First-principles data

Crystal  Symmetry  Case  Theory  Remark  Energy of formation [eV]
LaZnKH6  P3m1  neutral H vacancy (site 2 of 2), 54 atoms per supercell, pure elements as reference  PBEsol  -  1.1
Ag2CO3 (silver carbonate)  P21/m  neutral Ag vacancy, 36 atoms per supercell, pure elements as reference  PBEsol  -  0.0
SnGe5Se6  Pm  neutral Se interstitial, 24 atoms per supercell, pure elements as reference  LDA  doubtful: it includes the strain energy of another functional's geometry  2.1
InS (indium monosulfide)  C2/m  neutral S interstitial, (001) biaxial strain ε = +1%, 36-atom cell, In-rich limit  PET-OMat-S (machine-learned potential)  doubtful: it includes the strain energy of another functional's geometry  2.4
Ga2BP3  Cc  neutral B interstitial, 36-atom cell, from the pure elements  SevenNet-0 (machine-learned potential)  -  1.4
SnGe2SiO8  P2  neutral Ge vacancy (site 2 of 2), 24 atoms per supercell, pure elements as reference  r2SCAN  -  11.3
TaHfCN  R3m  neutral N vacancy, 28 atoms per supercell, pure elements as reference  r2SCAN  -  2.8
MoW4S10  Cm  neutral interstitial H, 30 atoms per supercell, pure elements as reference  LDA  doubtful: it includes the strain energy of another functional's geometry  1.4
Be2MgAs2  P-3m1  neutral Be vacancy, 45 atoms per supercell, pure elements as reference  PBEsol  -  1.0
CrF3 (chromium(III) fluoride)  R-3c  neutral F interstitial, 32-atom supercell, Cr-rich conditions  SCAN  doubtful: it includes the strain energy of another functional's geometry  5.1
W3TaSe4Te4  P3m1  neutral antisite Te on the Se sublattice (site 1 of 4), 36 atoms per supercell, pure elements as reference  optB88-vdW  doubtful: it includes the strain energy of another functional's geometry  0.6
VMoS4  P-6m2  neutral S vacancy (next to 3 V), 24 atoms per supercell, pure elements as reference  PBE+D3(BJ)  -  2.0